Simulation summary

Ru (P63/mmc), substitutional iridium | DFT (r2SCAN) | ΔV_rel, 216-site supercell 0.7 Å^3 | d_min(defect–Ru) 2.65 Å | net atomic charge of the Ir defect atom from Bader analysis -0.43 e
a-Si3N4 with an areal density of 4.3 per nm² for NH2 and 4.3 per nm² for NH, reaction tBuCOOH → O2CtBu* + H* (by O-H scission, opening one of the surface's Si-N bonds; tBuCOOH = pivalic acid), 1.16 nm² surface unit cell, gas-phase pressure of 10 Pa | transition-state theory on optB88-vdW//r2SCAN+rVV10 (remark: r2SCAN+rVV10 missed its lab check on sticking probabilities; its edge-sharing tetrahedra may be unusually reactive; one patch of a glass that a learned potential made; the slab has a lower form) | Arrhenius E_a of the reaction from the adsorbed state at 250 °C 0.48 eV | log k (base 10, k in s⁻¹) for the surface reaction from the adsorbed state at 250 °C 7.7 | log10 of the reverse rate constant in s⁻¹ at 250 °C 4.7 | log10 of the one-way (forward) rate per site in s⁻¹ at 250 °C, with no reverse reaction 4.1
Hf2Ga (I4/mcm), crystal structure from r2SCAN | r2SCAN + spin-orbit coupling + Boltzmann transport with a constant mean free path (remark: the same calculation in r2SCAN missed its lab check) | n_H(295 K) from the magnitude of the mean Hall coefficient 3.02 ×10²² cm⁻³ | Hall mobility per nanometre of carrier mean free path (T = 295 K) 1.72 cm2/V·s
the gas-phase dissociative electron attachment e⁻ + WCl2Br2 → WCl2Br⁻ + Br | CCSD(T)//ωB97X-D3(BJ) (remark: not checked against measurements) | thermodynamic threshold energy at 0 K 1.21 eV
Zr-doped BaTiO3 perovskite (3 Zr replacing Ti per 8 f.u.), one SQS supercell relaxed to zero stress, Cm symmetry | r2SCAN+rVV10 (remark: not checked against measurements) | largest oxygen shift from the ideal position 0.11 Å
freestanding (001)-oriented ZrO2 thin film 6 cation layers thick, cut from the ferroelectric orthorhombic Pca2_1 phase, polar axis c, with 1 × (3 O replaced by 2 N) on each face per 27 Å² cell, faces named by its polarization as cut | LDA on r2SCAN+rVV10 geometries (remark: not checked against measurements; the film left that phase as it relaxed, and what it became depends on the search) | slab excess energy over the bulk crystal and isolated NH3 and H2O at 0 K, divided by the combined area of both faces 4.885 J/m2 | formation energy relative to bulk monoclinic P21/c and gas-phase NH3 and H2O at 0 K 1396.6 meV per cation | vacuum level on the side the polarization points toward minus that on the opposite side 0.47 eV
wurtzite AlN with Mg on 6.25% of the cation sites and W on 2.08% of the cation sites, stress-free, one quasi-random Al44Mg3WN48 cell | DFT (LDA) (remark: the same calculation in r2SCAN+rVV10 missed its lab check) | kt2 (electromechanical coupling) 10.3 %
Si–Si scission by 2 HF(aq) in Si(SiH3)2(OH)-SiH3 (Si cluster model), with 3 extra water molecules treated explicitly, 1 mol L⁻¹ preassembled etchant, via an associative pathway | PBE0-D3(BJ)/SMD//B3LYP-D4 (remark: this method missed its lab check) | Gibbs free energy of the reactant complex relative to the separated reactants at 25 °C 28.8 kJ mol⁻¹ | G(TS1) − ΣG(isolated reactants) at 25 °C (Si–F bond formation and 3 H transfers) 71.6 kJ mol⁻¹ | Gibbs free energy at 25 °C of adduct intermediate Int1 referenced to the infinitely separated reactants 67.1 kJ mol⁻¹ | Gibbs free energy ΔG at 25 °C of the second transition state, in which the Si–Si bond breaks, referenced to infinitely separated reactants 109.0 kJ mol⁻¹ | Gibbs free energy of the second intermediate (bond cleaved, new group on the central atom) relative to the separated reactants at 25 °C 94.7 kJ mol⁻¹ | relative Gibbs energy of the post-reaction complex (25 °C, separated reactants as zero) -61.2 kJ mol⁻¹
β-Ga2O3, copper incorporated on the gallium sublattice, Ga site, CN = 6 (O), d_avg = 2.00 Å, M = 2 μB (q = 0), 1 μB (q = -1) | DD-r2SCAN | ΔQ (0/-1) 1.81 amu^½ Å | ΔR_max between charge states 0 and -1 0.17 Å
amorphous multicomponent oxide with In, Ga and Zn cations in a mole ratio of 1:1:4, O atom (of a hydroxyl; neighbours Zn at 2.02 Å (which has 4 O), In at 2.10 Å (4 O), Zn at 2.34 Å (5 O); H at 1.009 Å; 1.01 Å from the defect) at interstitial H (charge -1; as a hydroxyl; nearest metals In at 2.5 Å, Zn at 2.7 Å, Zn at 2.7 Å, Zn at 2.7 Å and Zn at 2.7 Å) | LAK ΔSCF on r2SCAN geometries (remark: a learned potential made the glass; metals trap two of the electrons, and in HSE06 such forms are almost never as stable as charge +1; includes a lasting rearrangement of the glass; without the cell's charged background, about 0.2 eV higher per unit of positive charge) | ΔE_B(O 1s) with respect to the pristine-film O average 0.37 eV
gaseous SiMe2Br, name: bromodimethylsilicon | binary-encounter-Bethe (BEB) theory on Hartree-Fock orbitals with an ωB97M-V threshold (remark: not checked against measurements) | electron collisional ionisation rate coefficient in a Maxwellian plasma with kT_e = 2 eV 5.8e-16 m³/s | electron collisional ionisation rate coefficient in a Maxwellian plasma with kT_e = 3 eV 3.7e-15 m³/s | electron collisional ionisation rate coefficient in a Maxwellian plasma with kT_e = 5 eV 2.1e-14 m³/s | electron collisional ionisation rate coefficient in a Maxwellian plasma with kT_e = 10 eV 1e-13 m³/s
gas-phase ion-pair formation e⁻ + NMe2 → NMe⁺ (rearranged) + CH3⁻ + e⁻, parent molecule: dimethylaminyl radical | CCSD(T)//ωB97X-D3(BJ) (remark: not checked against measurements) | thermodynamic threshold energy at 0 K 10.58 eV
N_O in amorphous In-Zn oxide (In:Zn = 5:1) | HSE06 (relaxed in HSE06) (remark: a learned potential made the glass; not checked against measurements, and a related check on crystals missed) | spread (1σ) of the +1/-1 defect transition level over sites 0.30 eV | spread (1σ) of the +1/0 defect transition level over sites 0.36 eV | spread (1σ) of the 0/-1 defect transition level over sites 0.42 eV | σ[ε(+1/-1) − E_V] over sites 0.37 eV | σ[ε(+1/0) − E_V] over sites 0.42 eV | σ[ε(0/-1) − E_V] over sites 0.47 eV
gas-phase dissociative ionization e⁻ + MoMe(CO)2 → Mo(CO)2⁺ + CH3 + 2 e⁻ | CCSD(T)//ωB97X-D3(BJ) (remark: not checked against measurements; a large triples correction) | thermodynamic threshold energy at 0 K 9.38 eV
RhSi (P213), off-center substitutional N at the Si site | r2SCAN + defect scattering theory (remark: not checked against measurements; only the initial slope, as a whole at.% may add far less) | residual resistivity per atomic percent in the dilute limit 323 μΩ cm per at.%
neutral B atom interacting with a neutral I atom in vacuum, lowest electronic state found, classical scattering, repulsive part of the potential, vs. center-of-mass energy | scalar-relativistic CCSD(T) (remark: not checked against measurements) | momentum-transport cross section for collisions at 100 eV 2.96 Å² | momentum-transport cross section for collisions at 300 eV 1.60 Å² | momentum-transport cross section for collisions at 1000 eV 0.726 Å² | momentum-transport cross section for collisions at 3000 eV 0.303 Å²
initially bare Pd(110), after adsorbing 1.2 Cl per nm², 0.86 nm² cell | rev-vdW-DF2//r2SCAN+rVV10 (remark: its electronic state is in doubt; r2SCAN+rVV10 missed its lab check on level shifts; r2SCAN+rVV10's magnetism here may be an artefact) | surface work function 5.36 eV | work function change upon surface modification 0.32 eV
an isolated pair of neutral Ge and Ba atoms, lowest electronic state found, spin-unrestricted | scalar-relativistic r2SCAN | mean-square total spin ⟨S²⟩ at a distance of 1.3 Å 0.00 | mean-square total spin ⟨S²⟩ at a distance of 1.4 Å 0.00 | mean-square total spin ⟨S²⟩ at a distance of 1.5 Å 0.00 | mean-square total spin ⟨S²⟩ at a distance of 1.6 Å 0.00 | mean-square total spin ⟨S²⟩ at a distance of 1.8 Å 0.00 | mean-square total spin ⟨S²⟩ at a distance of 2 Å 0.00
interstitial Ru in amorphous Ga2O3, total cell charge +3, mean over cells of the lowest-energy site | DFT (r2SCAN) (remark: this method missed its lab check; a learned potential made the glass) | first-neighbour distance of the Ru atom 1.96 Å
gas-phase electron-impact dissociative ionization e + CH2FCH=CH2 → CH2FCCH2⁺ + H + 2e, parent molecule: 3-fluoropropene | ωB97M-V//ωB97X-D3(BJ) | thermodynamic threshold energy at 0 K 12.56 eV
an isolated pair of neutral N and Pt atoms, lowest electronic state found, relative to the separate atoms | scalar-relativistic CCSD(T) (remark: not checked against measurements) | V(r = 0.2 Å) 8550.1 eV | V(r = 0.25 Å) 5271.2 eV | V(r = 0.3 Å) 3436.7 eV | V(r = 0.35 Å) 2303.6 eV | V(r = 0.4 Å) 1595.4 eV | V(r = 0.45 Å) 1139.9 eV
Mo (Im-3m), interstitial H, most stable site, H next to 4 Mo, H taken from H2 gas | PBEsol on rescaled r2SCAN geometries | dissolution energy neglecting zero-point vibrations 0.47 eV | energy of solution corrected for zero-point vibrations using r2SCAN frequencies 0.59 eV
ZnInGaO4 (R3m), silicon incorporated on the zinc sublattice, ordered approximant, 1e20 defects/cc, each with charge +2, excl. free-carrier scattering, directional avg. | r2SCAN + T-matrix and Boltzmann transport (remark: this method missed its lab check on dopants that give free carriers; the defect's scattering is probably a little low; the real, disordered material conducts heat much less well; probably a little high, from the phonon mesh) | reduction in lattice thermal conductivity at 300 K 28 % | defect-induced thermal resistivity at 300 K 15 m K/kW
(0001) face of graphite, one impact of a neutral 5 eV Ar atom, target at 0 K, bombarded at 45° to the normal, line of incidence 1.26 and 0.43 Å from two C atoms in the top surface plane, depth zero at the highest host atom, negative on the vacuum side | r2SCAN molecular dynamics (remark: the total energy wasn't well conserved; one trajectory, not a mean) | kinetic energy of the projectile at t = 98.8 fs 2.62 eV | kinetic energy of the projectile at t = 117 fs 2.70 eV | kinetic energy of the projectile at t = 135.2 fs 2.72 eV | kinetic energy of the projectile at t = 153.3 fs 2.72 eV
Si2N2O in the amorphous state, reaction Si-O + HBr → Si-Br + H-O of one molecule with one Si-O bond, single site chosen for a low-energy TS and product: bond length 1.63 Å, Si under attack bound to 3 O and 1 N, departing O bound to 2 Si with a bond angle of 120° | r2SCAN on r2SCAN+rVV10 geometries (remark: barely checked against measurements; a learned potential made the glass; probably about 0.2 eV too low, to judge by coupled cluster on molecules; the attacked bond doesn't fully break) | reaction barrier measured from the free molecule and the empty glass 0.91 eV | barrier to reaction from the molecule's energetically most favourable state beside the bond 0.23 eV
Ta (Im-3m) | r2SCAN + spin-orbit coupling (remark: not checked against measurements) | ρλ at constant λ 4.36 ×10⁻¹⁶ Ω m²
O at the Ir(111)/3C-SiC(111) coincidence interface with Si-terminated SiC, solute coverage 1 atom per 0.77 nm², 4:3 coincidence cell, 30° rotation, SiC strained 1.9% and 1.9% | RPBE (remark: the same calculation in r2SCAN missed its lab check; an idealized interface, with no sites tried inside the SiC; the conductor would break within itself first) | Rice-Wang change in work of separation per solute atom, solute on the Ir fracture surface (negative if embrittling) -1.34 eV
GaN, gallium-on-nitrogen antisite, charge -1, spin 1/2, about Cs symmetry, nucleus: Ga with 4 N at 1.91 to 1.95 Å, 4.94 Å from the atom with the most spin, mean of 2 alike | PBEsol on HSE06 geometries | ⁶⁹Ga quadrupole coupling constant 5.80 MHz | net spin within the atom's Voronoi cell 0.007 electrons
a-Al2O3 with OH coverage of 7.2 nm⁻², Si atom (bonded to 2 F, and to O of the surface) of intact adsorbed SiF2, at a coverage of 0.90/nm² | PBEsol ΔSCF on r2SCAN+rVV10 geometries (remark: its lab check passed, but had no case like this; one small patch, and a learned potential made the glass; the surface is metastable, as it has a lower form; a bond of the surface opens) | silicon 2p3/2 ionisation energy referred to the adsorbate-free surface's vacuum level after calibration against a single measured line 107.07 eV
dicobalt hexacarbonyl tert-butylacetylene adsorbed on bare α-quartz SiO2(0001), closed by siloxane bridges, undissociated, 0.70 molecules/nm² | r2SCAN+rVV10 | slab deformation energy 0.01 eV | deformation energy of the adsorbate 0.01 eV | interaction energy between the distorted adsorbate and distorted surface -0.72 eV | dispersion component of the adsorption energy from the nonlocal correlation functional -0.58 eV
monoclinic P21/c HfO2 with 6.25% cation-site Pr doping and 1.56% of O sites vacant for charge compensation, 0 GPa, Hf30Pr2O63 quasirandom supercell, single configuration | DFT-PBEsol (remark: not checked against measurements) | tr(ε_∞)/3 4.93
gaseous AlHCl2⁺, doublet, cation of: dichlorohydridoaluminium | ωB97X-D3(BJ) | zero-point energy 0.164 eV